Computed values

## tetragonal AgIn₂AsTe₂ (#119)
DFT-r2SCAN results
net magnetization: 0.0 Bohr magnetons per atom

## monoclinic MoAl₄ (#8)
DFT-PBEsol results
net magnetization: 0.0 Bohr magnetons per atom

## trigonal Ge₂Te₃ (#162)
DFT-r2SCAN results
net magnetization: 0.0 Bohr magnetons per atom

## tetragonal TaAu₄ (#139)
DFT-r2SCAN results
net magnetization: 0.0 Bohr magnetons per atom

## tetragonal ordered Hg₀.₅Cd₀.₅Se (#115)
r²SCAN+rVV10 results
net magnetization: 0.0 Bohr magnetons per atom

## cubic PtAu₇ (#225)
DFT-r2SCAN results
net magnetization: 0.0 Bohr magnetons per atom

## orthorhombic Sr₃CeS₇ (#44)
r²SCAN+rVV10 results
net magnetization: 0.0 Bohr magnetons per atom

## MnRuSn (C2/m)
DFT-r2SCAN results
remark: the magnetic order is undecided
net magnetization: 0.7 Bohr magnetons per atom

## tetragonal Ti₂ReHg (#123)
r²SCAN+rVV10 results
net magnetization: 0.0 Bohr magnetons per atom

## rhombohedral Na₂Nb₄O₁₁ (#167)
r²SCANh results
net magnetization: 0.0 Bohr magnetons per atom

## tetragonal Sc₂ReSi₂ (#127)
DFT-r2SCAN results
net magnetization: 0.0 Bohr magnetons per atom

## Zr2Ni2P3 (C2/m)
DFT-r2SCAN results
net magnetization: 0.0 Bohr magnetons per atom

## tetragonal Cs₂AgYBr₆ (#87)
DFT-HSE06 results
net magnetization: 0.0 Bohr magnetons per atom

## cubic Sc₄Os₇Ge₆ (#229)
DFT-r2SCAN results
net magnetization: 0.1 Bohr magnetons per atom

## orthorhombic PbZnVO₄(OH) (#19)
r²SCAN+U results
net magnetization: 0.0 Bohr magnetons per atom

## tetragonal VZn (#123)
DFT-r2SCAN results
net magnetization: 0.0 Bohr magnetons per atom